DFT results

At the PBEsol on HSE06 geometries level, substitutional selenium on the oxygen site (Se(O)) in low quartz (SiO2) (charge -1, spin 1/2, about C1 symmetry, nucleus: O with 2 Si at 1.59 to 1.67 Å, 1.67 Å from the atom with the most spin) (remark: this charge is never the stable one) shows an isotropic part of the ¹⁷O hyperfine tensor of -22.5 MHz, a ¹⁷O anisotropic hfi parameter (A∥ − a)/2 of -2.11 MHz, a ¹⁷O C_Q of -4.92 MHz and a ∫(ρ↑ − ρ↓) dV over the atom's Voronoi cell of 0.018 electrons.